Calculated properties

| Crystal | Space group | Method | Remark | Result |
|---|---|---|---|---|
| InAlSb (In content 87.5%)/InGaSb (In content 75%) heterojunction, pseudomorphic on In0.75Ga0.25Sb(001) | - | HSE06 with spin–orbit coupling | - | conduction band step from In0.875Al0.125Sb to In0.75Ga0.25Sb -0.222 eV; valence band step from In0.75Ga0.25Sb to In0.875Al0.125Sb -0.0202 eV; computed band gap of In0.875Al0.125Sb 0.319 eV; computed band gap of In0.75Ga0.25Sb 0.0768 eV |
| F-43m ZnSe(110)/F-43m GaP(110) | - | r2SCAN+rVV10 | - | interface separation energy 1.56 J m-2; shortest film–substrate distance 2.30 angstrom; interfacial dipole shift -0.0756 eV |
| P-3m1 CaCd2Sb2(0001) on R-3c Al2O3(0001) | - | r2SCAN+rVV10 with HSE06 band edges | - | valence band step from Al2O3 to CaCd2Sb2 3.46 eV; conduction band step from Al2O3 to CaCd2Sb2 -4.16 eV |
| Ta2B | I4/mcm | r²SCAN | - | shear modulus of elasticity 194 GPa; Young's modulus 466 GPa |
| La4Ni2InB6 | R-3m, no. 166 | r²SCAN | - | total magnetic moment per atom 0.0 Bohr magnetons per atom |
| F-43m CdS(110)/R-3m RbTmS2(10-14) | - | r2SCAN+rVV10 | - | interface separation energy 0.661 J m-2; shortest film–substrate distance 2.59 angstrom; interfacial dipole shift 1.58 eV |
| P-43n Ag3PO4(110) on F-43m TiNiSn(110) | - | r2SCAN+rVV10 with HSE06 band edges | - | valence band step from TiNiSn to Ag3PO4 -1.18 eV; conduction band step from TiNiSn to Ag3PO4 -0.00841 eV |
| I41md NbP(001) on Pnma GeSe(100) | - | r2SCAN+rVV10 with HSE06 band edges | this method failed a lab check: a barrier's change between two metals on one substrate | n-type SBH 0.133 eV; p-type SBH 1.20 eV |
| monolayer WSTe stacked on monolayer Mo0.25W0.75S2 | - | r2SCAN+rVV10 | - | interlayer binding energy 18.2 meV/Å²; vdW gap width 3.71 angstrom; dipole-induced potential step at the interface -0.102 eV |
| P21/m HfTe3(001) on R-3m CdCl2(0001) | - | r2SCAN+rVV10 with HSE06 band edges | this method failed a lab check: a barrier's change between two metals on one substrate | n-type SBH 1.18 eV; p-type SBH 3.69 eV |
| film of P2_1/m Bi2In4S9(001) on Cc Cu2GeSe3(010) | - | r2SCAN+rVV10 with HSE06 band edges | - | valence band step from Cu2GeSe3 to Bi2In4S9 -1.54 eV; conduction band step from Cu2GeSe3 to Bi2In4S9 0.280 eV |
| Hf2TiN2 | C2/m, no. 12 | r²SCAN | - | E_f -1.6 eV/atom |
| YSc3O6 | P2_1/m, no. 11 | r²SCAN | - | r²SCAN adhesion energy per unit area on silver (001) 0.52 J m-2; interface energy γ_int with the (001) face of silver from r²SCAN 1.68 J m-2; W_ad/W_coh with Ag(001) (r2SCAN) 0.26 |
| I4/mcm CuAl2(110)/R-3c Ga2O3(0001) interface | - | r2SCAN+rVV10 with HSE06 band edges | this method failed a lab check: a barrier's change between two metals on one substrate | n-type SBH -0.0328 eV; p-type SBH 4.67 eV |
| Immm Na2PtO2(011)/I-42d AgAlS2(101) | - | r2SCAN+rVV10 | - | interface separation energy 0.755 J m-2; shortest film–substrate distance 2.25 angstrom; interfacial dipole shift -2.02 eV |
| YAs/AlP(110) | - | r2SCAN with HSE06 band edges | this method failed a lab check: a barrier's change between two contacts on one III–V crystal; this method failed a lab check: a barrier's change between two nitrides or other such compounds on Si or Ge | n-type SBH 0.804 eV; p-type SBH 1.45 eV |
| β-Al0.25In0.5Ga1.25O3/β-Al1.25In0.5Ga0.25O3 on β-Ga2O3(010) | - | a dielectric-dependent hybrid with spin–orbit coupling | - | conduction band step from β-Al0.25In0.5Ga1.25O3 to β-Al1.25In0.5Ga0.25O3 0.718 eV; computed band gap of β-Al0.25In0.5Ga1.25O3 4.58 eV; computed band gap of β-Al1.25In0.5Ga0.25O3 5.59 eV |
| phosphorene on WSTe | - | HSE06 with r2SCAN's spin-orbit shift | - | computed band gap of WSTe 1.65 eV; computed band gap of phosphorene 1.55 eV |
| MgAl2Se4 on MoSeS | - | r2SCAN+rVV10 | - | interlayer binding energy 14.3 meV/Å²; vdW gap width 3.41 angstrom; dipole-induced potential step at the interface -0.124 eV |
| YMoN3 | C2/c, no. 15 | r2SCAN+rVV10 | - | W_ad on Cu(001) (r²SCAN+rVV10) 2.07 J m-2; r2SCAN+rVV10 interfacial energy with Cu(001) 1.47 J m-2; adhesion-to-cohesion ratio for contact with copper (001) at the r²SCAN-rVV10 level 0.51 |
| TaV | Pm-3m, no. 221 | r2SCAN+rVV10 | - | maximum magnetic moment on an individual atom 1.22 μB; J_s 0.00 T; absolute value of the spin polarization at E_F 0.00 %; FM stabilisation energy against the most favourable competing order -45 meV per magnetic atom |
| film of C2/m AlWO4(20-1) on Pm-3m BaSnO3(110) | - | r2SCAN+rVV10 with HSE06 band edges | - | valence band step from BaSnO3 to AlWO4 1.13 eV; conduction band step from BaSnO3 to AlWO4 0.874 eV |
| Pnma TiB(001) on I-43m Ca4Al6O13(100) | - | r2SCAN+rVV10 | - | shortest film–substrate distance 1.88 angstrom; interfacial dipole shift 2.40 eV |
| Sc6Pd7Al16 | Fm-3m, no. 225 | r²SCAN | - | shear modulus of elasticity 69 GPa; Young's modulus 174 GPa |